Simulation summary

- methylated amorphous SiO2 (a model of SiOCH), with 2.8 Si-CH3 and 1.4 OH per nm², reaction CF3C2H4SH → C3H4F3S* + H* (by S-H scission, opening one of the surface's Si-O bonds), 1.45 nm² cell: r2SCAN+rVV10 (remark: one patch of a glass that a learned potential made; the slab may have a lower form) partial charge of the reacting O atom at the transition state from Bader analysis -1.56 e, partial charge of the reacting Si atom at the transition state from Bader analysis 3.25 e, partial charge of the reacting S atom at the transition state from Bader analysis -0.49 e, partial charge of the reacting H atom at the transition state from Bader analysis 0.43 e